Computed values

Compound; Symmetry; Case; Theory; Result
BaF6IrLi; F-43m; -; hybrid DFT (HSE06); calculated minimum direct band gap 4.62 eV
Fe2W3O8; Cc; -; r2SCAN+U; bulk modulus K 189 GPa
Y2GeO5; Pnma; -; hybrid DFT (HSE06); calculated energy band gap 5.4 eV
Ga2O5Pb; C2/c; wavelength: 355, thickness: 2000, diameter: 80, bias: 5, gap: HSE06, bands: semilocal; a photodiode's simulation (drift-diffusion, with HSE06's gap and AMSET on r2SCAN's bands); "photodiode cut-off frequency 6.63 GHz; QE (λ = 355 nm) 100 %; bandwidth-efficiency product 6.63 GHz; saturation current density J_sat 835.7 A/cm²"